DFT results

Q: What does DFT (r2SCAN) give for orthorhombic Cr₅Si (Cmmm, orthorhombic)?
A: The nearest-neighbour spacing d(Cr–Cr) is 2.48 Å and the shortest Cr–Si bond length is 2.52 Å.

Q: What does DFT (r2SCAN) give for hexagonal SrIr₃Zn₂ (P6/mmm, hexagonal)?
A: The formation energy is -0.31 eV per atom.